Computed values

Formula; Case; Theory; Remark; D_0 [eV]
gas-phase dissociation LaH(tBu)2 → LaH(tBu) + tBu; -; ωB97M-V//ωB97X-D3(BJ); not checked against measurements; 2.50
gas-phase dissociation FeCpMe(CO)2 → FeCp(CO)2 + CH3; -; ωB97M-V//ωB97X-D3(BJ); not checked against measurements; 1.82
gas-phase dissociation SiMe3(NHtBu) → SiMe2(NHtBu) + CH3; -; CCSD(T)//ωB97X-D3(BJ); not checked against measurements; 3.89
loss of the hfac ligand from gas-phase Mn(OH)(hfac) to give Mn(OH); hfac: hexafluoroacetylacetonato; r2SCAN-D4//ωB97X-D3(BJ); not checked against measurements; 4.58
gas-phase dissociation Mn(OH)(Me-amd) → Mn(Me-amd) + OH; Me-amd: N,N'-dimethylacetamidinato; ωB97M-V//ωB97X-D3(BJ); not checked against measurements; 4.50
the gas-phase dissociation GaCp3 → GaCp2 + Cp; -; ωB97M-V//ωB97X-D3(BJ); not checked against measurements; 2.52
gas-phase dissociation Ti(CH2tBu)Cl3 → TiCl3 + CH2tBu; -; B2GP-PLYP-D3(BJ)//ωB97X-D3(BJ); not checked against measurements; 2.31
isolated-molecule dissociation PtF(acac) → PtF + acac; acac: acetylacetonato; r2SCAN-D4//ωB97X-D3(BJ); not checked against measurements; 4.18
loss of H2O from NbF5(OH2) to give NbF5 in the gas phase; -; CCSD(T)//ωB97X-D3(BJ); not checked against measurements; 0.82
gas-phase dissociation Se(NH2)(NEt2) → Se(NH2) + NEt2; -; ωB97M-V//ωB97X-D3(BJ); not checked against measurements; 1.88
the gas-phase dissociation SeCl(OtBu) → SeCl + OtBu; -; ωB97M-V//ωB97X-D3(BJ); not checked against measurements; 2.36
the gas-phase dissociation TiF4(NH3) → TiF4 + NH3; -; CCSD(T)//ωB97X-D3(BJ); not checked against measurements; 0.81
the gas-phase dissociation Fe(chd)(CO)3 → Fe(chd)(CO)2 + CO; chd: 1,3-cyclohexadiene; r2SCAN-D4//ωB97X-D3(BJ); "not checked against measurements; a ground state's spin is unsure"; 2.22
gas-phase dissociation Sn(hmds)(OH) → Sn(OH) + hmds; hmds: bis(trimethylsilyl)amido; B2GP-PLYP-D3(BJ)//ωB97X-D3(BJ); not checked against measurements; 3.71
the gas-phase dissociation BCl2(NiPr2) → BCl2 + NiPr2; -; PBE0-D3(BJ)//ωB97X-D3(BJ); not checked against measurements; 5.04
gas-phase dissociation Hf(NHtBu)(OMe)3 → Hf(NHtBu)(OMe)2 + OCH3; -; B2GP-PLYP-D3(BJ)//ωB97X-D3(BJ); not checked against measurements; 5.21